Calculated properties

Crystal, Case, Functional, Result
gaseous SnBr⁺, "singlet, cation of: tin monobromide", ωB97X-D3(BJ), Sn-Br distance 2.379 Å
gaseous SnBrI⁺, "doublet, cation of: bromoiodotin", ωB97X-D3(BJ), Sn-Br distance 2.529 Å; Sn-I distance 2.754 Å; Br-Sn-I angle 70 degrees